DFT results

GGA-PBEsol gives InGaSb₂Te₆ (Imm2) a density of states within about 0.2 eV of the Fermi energy of 0.447 states/eV per atom, an isotropic shear modulus μ (Hill approximation) of 12.35 GPa, an E_Hill of 34.27 GPa, a Poisson's ratio (Voigt–Reuss–Hill average) of 0.387, a speed of sound (longitudinal, polycrystalline) of 3.152 km/s and a S-wave velocity of the polycrystalline material of 1.353 km/s.
r2SCAN meta-GGA gives Ga₆LaSi (P4/mmm) (remark: doubtful) a density of states within about 0.2 eV of the Fermi energy of 0.353 states/eV per atom.
WC gives Ga₂CuAg (Pmm2) a density of states within about 0.2 eV of the Fermi energy of 0.270 states/eV per atom and a mean carrier speed at the Fermi energy of 8.679 10⁵ m/s.
SG4 predicts that ZnIn (Pmmn) has a density of states within about 0.2 eV of the Fermi energy of 0.342 states/eV per atom and a mean carrier speed at the Fermi energy of 12.73 10⁵ m/s.
GGA-PBEsol gives AlNi₂Y (P4/mmm) a density of states within about 0.2 eV of the Fermi energy of 0.604 states/eV per atom, a mean carrier speed at the Fermi energy of 4.643 10⁵ m/s, an isotropic shear modulus μ (Hill approximation) of 40.63 GPa, an E_Hill of 109.1 GPa, an elastic modulus C11 of 141.0 GPa and an elastic modulus C12 of 80.81 GPa.
SCAN predicts that GaTi₂Sb₃ (P-4m2) has a density of states within about 0.2 eV of the Fermi energy of 0.451 states/eV per atom.
rev-vdW-DF2 predicts that PdNb (Pmma) (cell parameters taken from VPd) has a density of states within about 0.2 eV of the Fermi energy of 0.785 states/eV per atom and a mean carrier speed at the Fermi energy of 4.422 10⁵ m/s.
HSE06 hybrid DFT predicts that AuSrSi (Pmma) (remark: doubtful) has a density of states within about 0.2 eV of the Fermi energy of 0.234 states/eV per atom.
r2SCAN meta-GGA gives Co₂Mo (Cmcm) (under an applied pressure of 5 GPa) a density of states within about 0.2 eV of the Fermi energy of 0.999 states/eV per atom.
DFT-LDA gives Zr6NiIn2 (P-62m) a density of states within about 0.2 eV of the Fermi energy of 1.328 states/eV per atom.
DFT-LDA predicts that CoFe₂ (I4/mmm) (under an applied pressure of 8 GPa) has a density of states within about 0.2 eV of the Fermi energy of 0.707 states/eV per atom, a mean carrier speed at the Fermi energy of 3.847 10⁵ m/s, a DOS spin polarization near E_F of -36.02 % and a max. atomic spin moment m_s of 2.539 Bohr magnetons.
rev-vdW-DF2 gives Zr3N2 (R-3m) (-2.4% uniaxial strain along [1-100]) a density of states within about 0.2 eV of the Fermi energy of 0.477 states/eV per atom.
GGA-PBEsol gives MgHf2Au3 (P4/mmm) a density of states within about 0.2 eV of the Fermi energy of 0.748 states/eV per atom.
r2SCAN meta-GGA predicts that Zr₂Hf₂CN₃ (Cmmm) has a density of states within about 0.2 eV of the Fermi energy of 0.249 states/eV per atom.
DFT-LDA gives Nb2Ni (I4/mcm) (+0.8% biaxial strain in the (100) plane) a density of states within about 0.2 eV of the Fermi energy of 1.224 states/eV per atom.
HSE06 hybrid DFT gives CuTi₃B₄ (Pmmm) a density of states within about 0.2 eV of the Fermi energy of 0.257 states/eV per atom.